According to RPBE, H diffusion along the coincidence interface of Ru(0001) with Al-terminated α-Al2O3(0001) (3:1 heterointerface supercell, azimuthal angle 30°, misfit strain of -1.6% and -1.6% accommodated in Al2O3) (remark: the same calculation in r2SCAN missed its lab check; an idealized interface; some host atoms leave their sites in the lowest form; the cell's two interfaces act on each other across the thin layer) has an E_m of interstitial H along [2-1-10] of 0.43 eV and an E_m of interstitial H along [01-10] of 0.43 eV.
According to GGA-PBEsol, the band of the antisymmetric Pt-C stretch of CH3 bonded to Pt (2 modes per cell) at the reacting site after the step Pt(MeCp)Me3 → C9H15Pt* + H* (Pt(MeCp)Me3 dissociates at a C-H bond of the ring's methyl) on bare Ir(111) (1.0 nm² cell) (remark: such values missed their lab check in r2SCAN+rVV10; the product may have lower forms) has an intensity-weighted band centre (harmonic) of 551 cm-1.